HSE06 run on wurtzite GaN (P63mc), Zn on Ga's site next to interstitial F, in its lowest form at each charge (remark: a charge isn't stable at this strain; not checked against measurements) finished: formation enthalpy change of the defect in charge state -1 with +2% equibiaxial strain in the (001) plane, Fermi energy at the valence-band edge = -424 meV